Calculated properties

With harmonic transition-state theory on RPBE//rev-vdW-DF2, we obtain for the ring opening of cyclic C6* to a C6* chain on the Ru(0001) surface (chain-C6: a chain of bare carbon atoms, ring-C6: a ring of bare carbon atoms) a log10(kf/s⁻¹) at 200 °C of 5.5, a log10(kf/s⁻¹) at 300 °C of 7.0, a log10(kf/s⁻¹) at 400 °C of 8.0 and a log10(k_−1/s⁻¹), reverse step, T = 300 °C of -0.2.

With r²SCAN, we obtain for a Zn atom (bonded to 5 O; 3.72 Å from the defect) at interstitial H (charge -1; as H on metal; nearest metals Zn at 1.6 Å, Ga at 1.8 Å, Zn at 2.8 Å, Zn at 2.9 Å and Ga at 2.9 Å) in amorphous In-Ga-Zn oxide (In:Ga:Zn = 1:3:2) (remark: not checked against measurements; a learned potential made the glass; usually not the lowest form at this charge; without the cell's charged background, about 0.2 eV higher per unit of positive charge; with the core hole its sign may differ) an initial-state Zn 1s binding energy relative to the average for zinc in the defect-free film of -0.05 eV and an initial-state Zn 1s core-level binding energy shift relative to the same atom in the defect-free structure of 0.10 eV.

With B2GP-PLYP-D3(BJ)//ωB97X-D3(BJ), we obtain for the gas-phase dissociative ionization e⁻ + Rh(allyl)(CO)2 → Rh(CO)2 + allyl⁺ + 2 e⁻ (remark: not checked against measurements) a thermochemical onset at 0 K of 11.48 eV.

With LC-ωPBE-D3(BJ)/SMD//B3LYP-D4, we obtain for the breaking of the W-O bond in a cluster model of WO3, WO2(OH)-OWO2OH, on reaction with OH⁻ in the aqueous phase (microsolvated by 3 additional H2O, c(etchant) = 1 mol/L, bond hydrolysis) (remark: this method missed its lab check; the change with temperature is unreliable; the metal has fewer neighbors than in many solids, so may react far more easily than its film; the metal may hold too few waters; ωB97M-V's barriers on metals are below measured ones; forms with a further bridge, which can be much lower, were left out) a log10 of the per-bond transition state theory rate in s⁻¹ at 80 °C in 1 M etchant of 5.8.